Calculations on the surface step with line direction [001] on the (110) plane of cubic Ta (space group #229) (unreconstructed, monatomic step, from vicinal (750), terrace width 13.9 Å) with PBEsol yield a decrease in step formation energy per step period upon structural relaxation of 262 meV, a broken-bond count per step-edge repeat length (terrace contribution subtracted, neighbour cut-off 3.41 Å) of 2, a periodicity L along the step direction of 3.28 Å and a step height h of 2.32 Å.